First-principles data

| Crystal | Space group | Case | Theory | Largest shift of a host atom [Å] |
|---|---|---|---|---|
| Pd<sub>3</sub>Sb<sub>2</sub> | Ibam | neutral interstitial Pd, periodic cell with 30 atoms | r2SCAN | 0.322 |
| vacancy-ordered double perovskite cesium platinum iodide | - | neutral interstitial Cs, periodic cell with 36 atoms | r2SCAN | 1.609 |
| Sc3Ir2Sn | P4/mmm | neutral O interstitial, 24-atom cell | r2SCAN | 0.434 |
| NiPtCo<sub>2</sub> | P4/mmm | neutral C in an interstitial position, periodic cell with 32 atoms | PBEsol | 0.080 |